Li$_6$TaBiO$_8$ in No. 42
functional: AM05
remark: doubtful: it includes the strain energy of another functional's geometry
mixing energy relative to Li$_3$BiO$_4$ and Li$_3$TaO$_4$ in the I$\bar{4}$3m structure: 0.895 meV atom⁻¹